crystal	symmetry	theory	real permittivity ε′ at 633 nm	imaginary dielectric function ε2(633 nm)
Y3Pd8Zn	R3m, rhombohedral	DFT (r2SCAN)	3.7	22
Ti3Rh2Pt2	C2/m, monoclinic	DFT (r2SCAN)	11	27
ScMnNi	Imma, orthorhombic	DFT (r2SCAN)	-4.8	20
Y2Pd3AlSi4	P-4m2	DFT (r2SCAN)	4.9	17